compound, symmetry, theory, remark, density [g/cm3]
CaTiIrO6, P-31c, r2SCAN, -, 5.49
RbCuCl2, #166, r2SCAN+rVV10, elastically unstable, 2.35
Sc3SbO7, #20, r2SCAN, -, 4.84
La2Pt3AuZn4, #115, r2SCAN, -, 11.2
Mg2Pt4AlSi3, #115, r2SCAN, elastically unstable, 9.53
τ-Zr2Co21B6, -, r2SCAN, -, 8.42
CuAs2F8, #12, r2SCAN+rVV10, elastically unstable, 3.66
SrCeEuNbO6, #2, r2SCAN+U, -, 6.41
Sr2MnAu3Sb4, P-4m2, r2SCAN+rVV10, -, 8.56
La10NiSi5, #42, r2SCAN, -, 5.85
MgIrCuZn, #216, r2SCAN, elastically unstable, 10.4
Cr2GeVTe6, #146, r2SCAN+rVV10, -, 6.35